DFT results

With r²SCAN+rVV10//rev-vdW-DF2, we obtain for SiH₃OH adsorbate on Mo₃Si(110), Si-terminated (remark: the same calculation in rev-vdW-DF2 missed its lab check) an Ead (negative = bound) of -1.72 eV and a ΔEf (vs. H₂O(g), SiH₄(g), H₂(g)) of -2.39 eV.
Calculations on the reaction Ir(EtCp)(cod)* → Ir(cyclo[C(CHCH3)CHCHCHCH])(cod)* + H* on Ir(111) precovered with 3.7 NH per nm² (1.61 nm² cell, cod: 1,5-cyclooctadiene) with r²SCAN+rVV10//rev-vdW-DF2 (remark: the same calculation in rev-vdW-DF2 missed its lab check on clean surfaces' barriers; the search may have missed a lower arrangement of the layer; any barrier to entering the layer is left out) yield an ETS relative to the gas-phase reactant of -0.55 eV.
With HSE06 on r²SCAN+rVV10 geometries, we obtain for the 180° domain wall on (010) in polar orthorhombic (Pca21) Hf₀.₇₅Zr₀.₂₅O₂ (with the tetragonal pattern reversed and the polar layers in register, which is locally Pbca, cations ordered with one Zr in each 12-atom cell) (remark: not checked against measurements) a domain wall energy of -13.9 mJ/m² and a barrier per unit wall area for the whole wall to advance one step, oxygen through the cation plane of 272.5 mJ/m².
With a collision-limit estimate on r²SCAN-D4//PBE0-D3(BJ), we obtain for the gas-phase reaction WF5(OH) → WF5 + OH (remark: not checked against measurements) an upper-limit estimate of log10(k∞ / s⁻¹) at T = 200 °C of -28.5, an upper-limit estimate of log10(k∞ / s⁻¹) at T = 300 °C of -20.4 and an upper-limit estimate of log10(k∞ / s⁻¹) at T = 400 °C of -14.7.